HSE06 with spin–orbit coupling run on monoclinic gallium sesquisulfide, negative charge carriers (e⁻) finished: thermoelectric power at 900 K and a carrier density of 1e+18 cm⁻³ = -490 uV/K, thermoelectric power at 900 K and a carrier density of 1e+19 cm⁻³ = -297 uV/K, thermoelectric power at 900 K and a carrier density of 1e+20 cm⁻³ = -142 uV/K
r²SCAN+rVV10 run on rock salt rubidium bromide (#225) finished: heat capacity per unit mass at constant volume and 298 K = 0.298 J/g·K
r²SCAN run on Y2CS (R-3m) finished: convex hull distance ΔE_hull = 0.0 meV/atom, E_coh = 6.24 eV per atom, density = 4.83 g/cc
r²SCAN+U and HSE06 run on CuMnF6 (#148) finished: highest infrared-active longitudinal optical mode frequency = 715 cm-1